Simulation summary

* ordered Mg0.25Zn0.75O (P3m1, No. 156), -1.2% biaxial strain in the (0001) plane: DFT-PBEsol (remark: doubtful: the differences between the cells may be largely numerical noise or rounding) me* 0.20 mₑ
* antifluorite K2Te: DFT-PBEsol me* 0.29 mₑ
* thallium sodium titanium fluoride TlNaTiF6 (F-43m, No. 216): DFT-PBEsol (remark: doubtful) me* 8.46 mₑ
* rhombohedral BaTiO3, +3% biaxial strain in the (0001) plane: DFT-PBEsol me* 2.21 mₑ; vs measured: unstrained BaTiO3 (P4mm): electron mass 6.5 m_e